{"formula": "monoclinic HfO2", "sg": "P2_1/c", "case": "N_O-Lu_Hf pair", "xc": "hybrid DFT (HSE06)", "remark": "the host may rearrange around Lu_Hf–N_O(+4)", "net spin moment (charge +4) [μB]": 0}